Q: What does r²SCAN+rVV10 give for TiS₂(0001) on a Lu₂O₃(110) substrate?
A: The work of separation is 0.54 J/m², the shortest distance across is 2.75 Å and the interface dipole is 0.95 eV.

Task: estimate the r²SCAN+rVV10 result for Zr(0001) deposited on TeO₂(101) (remark: the interface didn't stay intact; this method failed its lab check).
Answer: work of separation 6.45 J/m², work of adhesion (at most twice the metal's surface energy) 3.90 J/m² and contact angle 0 degrees